{"formula": "SSeU", "sg": "Pnma", "xc": "HSE12s", "max. atomic spin moment ms [Bohr magnetons]": 1.872}
{"formula": "MgO₆Sc₂V", "sg": "P1", "xc": "GGA-PBEsol", "max. atomic spin moment ms [Bohr magnetons]": 0.770}